Computed values

## the gas-phase reaction MoOF4 + SiH(OSiH3)3 → Mo(Si(OSiH3)3)(OH)F4, second reactant: a molecular model of a hydride; surface modeled: silica
ωB97X-D3(BJ) results
remark: a species has a lower, rearranged form
internuclear distance R(H-Si) of the ruptured bond in the reaction product: 2.93 angstrom
Mayer bond order between the formerly bonded H and Si atoms in the product: 0.00
length of the newly formed Mo–Si bond in the product: 2.52 angstrom
Mayer bond order of the product's new molybdenum–silicon bond: 0.78
length of the newly formed H–O bond in the product: 0.97 angstrom
Mayer bond order of the product's new hydrogen–oxygen bond: 0.93

## reactant complex of the gas-phase reaction Mo(cyclo[CH2CHCHCHCHCHCH])(CO)2 + SiH(OSiH3)3 → MoH(cyclo[CH2CHCHCHCHCHCH])(Si(OSiH3)3)(CO)2, singlet; second reactant: a molecular model of a hydride; surface modeled: silica
ωB97X-D3(BJ) results
H–Si distance (bond broken in the reaction): 1.46 angstrom
hydrogen-silicon bond order from Mayer analysis for the bond that the reaction breaks: 0.98
Mo–H separation for the bond created by the reaction: 3.31 angstrom
Mayer bond index of the Mo-H bond that the reaction creates: 0.00
Mo–Si separation for the bond created by the reaction: 3.28 angstrom
Mayer bond index of the Mo-Si bond that the reaction creates: 0.03

## transition state of the gas-phase reaction MoO2Br2 + SiH(OSiH3)3 → Mo(OSi(OSiH3)3)(OH)Br2, singlet path; second reactant: a molecular model of a hydride; surface modeled: silica
ωB97X-D3(BJ) results
breaking hydrogen–silicon bond distance: 1.74 angstrom
Mayer bond index of the breaking H···Si bond: 0.46
H-O distance (forming bond): 1.41 angstrom
Mayer bond order of the forming H-O bond: 0.32
Si-O distance (forming bond): 1.87 angstrom
Mayer bond order of the forming Si-O bond: 0.66

## gas-phase reaction CH3CH2OH + Si(OH)3(Si(OH)3) → SiH(OH)3 + Si(OH)3(OCH2CH3), second reactant: a molecular model of an oxygen vacancy, which is an Si-Si bond; surface modeled: silica
ωB97X-D3(BJ) results
newly formed H–Si bond distance in product 1: 1.48 angstrom
BO_Mayer(H–Si) of the new bond in product 1: 0.96
interatomic distance R(Si-O) of the newly created bond in the second product: 1.63 angstrom
Mayer bond order of the new Si-O bond in the second product: 1.21
partial atomic charge of silicon in the second product (Hirshfeld method): 0.56 e

## transition state for the gas-phase addition reaction MoO2I2 + SiH4 → Mo(SiH3O)(OH)I2, on the singlet potential energy surface
ωB97X-D3(BJ) results
breaking hydrogen–silicon bond distance: 1.80 angstrom
Mayer bond index of the breaking H···Si bond: 0.42
H-O distance (forming bond): 1.24 angstrom
Mayer bond order of the forming H-O bond: 0.45
Si-O distance (forming bond): 1.97 angstrom
Mayer bond order of the forming Si-O bond: 0.59

## gas-phase silylation Ni(acac)2 + SiH4 → Ni(SiH3)(acac) + Hacac, Hacac: acetylacetone (enol), acac: acetylacetonate
ωB97X-D3(BJ) results
H–Si bond length (reacting bond, second reactant): 1.48 angstrom
Mayer bond order of the reacting H-Si bond in the second reactant: 0.96

## silyl-transfer reaction RhCl3 + SiH4 → Rh(SiH3)Cl2 + HCl in the gas phase
ωB97X-D3(BJ) results
H–Si bond length (reacting bond, second reactant): 1.48 angstrom
Mayer bond order of the reacting H-Si bond in the second reactant: 0.96

## transition state for the gas-phase addition reaction WOF4 + SiH4 → W(SiH3)(OH)F4, on the singlet potential energy surface
ωB97X-D3(BJ) results
breaking hydrogen–silicon bond distance: 1.92 angstrom
Mayer bond index of the breaking H···Si bond: 0.31
W-Si distance (forming bond): 2.74 angstrom
Mayer bond order of the forming W-Si bond: 0.66
H-O distance (forming bond): 1.23 angstrom
Mayer bond order of the forming H-O bond: 0.42

## the reactant complex of the gas-phase reaction MoOF4 + SiH(OSiH3)3 → Mo(Si(OSiH3)3)(OH)F4, singlet; second reactant: a molecular model of a hydride; surface modeled: silica
ωB97X-D3(BJ) results
H–Si distance (bond broken in the reaction): 1.46 angstrom
hydrogen-silicon bond order from Mayer analysis for the bond that the reaction breaks: 0.99
Mo–Si separation for the bond created by the reaction: 3.52 angstrom
Mayer bond index of the Mo-Si bond that the reaction creates: 0.00
H–O separation for the bond created by the reaction: 4.78 angstrom
Mayer bond index of the H-O bond that the reaction creates: 0.00

## transition state of the gas-phase reaction MoOF4 + SiH(OSiH3)3 → Mo(Si(OSiH3)3)(OH)F4, singlet path; second reactant: a molecular model of a hydride; surface modeled: silica
ωB97X-D3(BJ) results
breaking hydrogen–silicon bond distance: 1.94 angstrom
Mayer bond index of the breaking H···Si bond: 0.19
Mo-Si distance (forming bond): 2.73 angstrom
Mayer bond order of the forming Mo-Si bond: 0.65
H-O distance (forming bond): 1.25 angstrom
Mayer bond order of the forming H-O bond: 0.41